Simulation summary

Task: estimate the r2SCAN with HSE06 band edges result for Li_Zn in AgZn2GaO4 (#121) (in equilibrium with the phases into which the crystal would decompose).
Answer: formation energy with Fermi level in mid gap 0.60 eV